Crystal & System & Theory & Remark & Shortest bond length Ti-Ti [Å] & Longest bond length Ti-Ti [Å] & Bond length Ti-O (to the adsorbate) [Å] \\
\hline
pristine Ti(0001) & surface Ti atom (bonded to 9 Ti, and to O of the adsorbate; level with the adsorbate-free surface's top heavy atom; one of 3 alike) beside reacted acetic acid (split into C2H3O (on Ti) and OH (on Ti)), coverage = 0.84/nm2 & r2SCAN+rVV10 & other products may be lower & 2.77 & 2.99 & 2.08 \\